First-principles data

Task: estimate the rev-vdW-DF2//r2SCAN+rVV10 result for the reaction O(surface) + 2 HCl(g) → 2 Cl(surface) + H2O(g) on InGaZnO₄ (amorphous, initially bare) after 2-for-1 substitution of Cl for O at 7.7 O sites per square nanometer (A = 1.16 nm² per surface cell) (remark: not checked against measurements; a rebuilt layer, which a real surface needn't reach; one patch of a glass that a learned potential made).
Answer: mean reaction energy (from 6.0 per nm² up to this coverage) -0.88 eV

Task: estimate the RPBE//r2SCAN+rVV10 result for the reaction O(surface) + Br2(g) → 2 Br(surface) + 1/2 O2(g) on hexagonal La₂O₃(0001), clean at the outset, after O→Br exchange of 0.8 O per nm² with 2 Br per O removed (A = 1.20 nm² per surface cell) (remark: not checked against measurements).
Answer: mean reaction energy (from zero up to this coverage) -0.41 eV

Task: estimate the rev-vdW-DF2//r2SCAN+rVV10 result for the reaction 1/2 O2(g) → O(surface) on O/ZrN(100) with 7.2 O atoms nm⁻² adsorbed on the originally clean surface (A = 0.84 nm² per surface cell) (remark: not checked against measurements; a rebuilt layer, which a real surface needn't reach; the slab may be too thin).
Answer: mean reaction energy (from zero up to this coverage) -3.99 eV and mean reaction energy (from 4.8 per nm² up to this coverage) -4.13 eV

Q: What does RPBE//r2SCAN+rVV10 give for the reaction HF(g) → HF(surface, split or whole) on β-Si₃N₄(0001) with 6.0 × 10¹⁴ F/cm² and 6.0 × 10¹⁴ NH/cm², after taking up 1.3 × 10¹⁴ HF/cm² (A = 1.50 nm² per surface cell) (remark: not checked against measurements; a rebuilt layer, which a real surface needn't reach)?
A: The mean reaction energy (from zero up to this coverage) is -0.59 eV and the mean reaction energy (from 0.7 per nm² up to this coverage) is -1.16 eV.

Task: estimate the r2SCAN+rVV10 result for the reaction OH(surface) + 1/2 Cl2(g) → Cl(surface) + 1/2 O2(g) + 1/2 H2(g) on hydroxylated m-ZrO₂ (001) surface, bridging OH density 7.5 nm⁻², following replacement of 1.9 OH nm⁻² by Cl (A = 1.07 nm² per surface cell) (remark: not checked against measurements).
Answer: mean reaction energy (from zero up to this coverage) 1.52 eV

Q: What does r2SCAN+rVV10 give for the reaction H2S(g) → S(surface) + H2(g) on CoSi₂(111) (Si/Co/Si trilayer termination) + 16.4 S/nm² (adsorbed on the bare surface) (A = 1.10 nm² per surface cell) (remark: not checked against measurements; a rebuilt layer, which a real surface needn't reach)?
A: The mean reaction energy (from zero up to this coverage) is -0.87 eV.

Task: estimate the RPA@PBEsol//r2SCAN+rVV10 result for the reaction O(surface) + 2 HF(g) → 2 F(surface) + H2O(g) on rearranged form of fluorinated α-Al2O3(1-102), with terminal F and bridging F, after replacing 2.5 O per nm² by 2 F each (A = 1.22 nm² per surface cell) (remark: not checked against measurements; a rebuilt layer, which a real surface needn't reach).
Answer: mean reaction energy (from zero up to this coverage) -1.67 eV

Q: What does rev-vdW-DF2//r2SCAN+rVV10 give for the reaction HI(g) → I(surface) + 1/2 H2(g) on W(110) slab, initially bare, with I surface coverage of 10.6 atoms per square nanometre (A = 0.85 nm² per surface cell) (remark: r2SCAN+rVV10 missed its lab check; a rebuilt layer, which a real surface needn't reach)?
A: The mean reaction energy (from zero up to this coverage) is -1.33 eV.